First-principles data

According to BLYP, Nb2VN3 (niobium vanadium nitride) (Immm, No. 71) (external pressure of 3 GPa) has a magnetic moment of 0.24 μB/atom.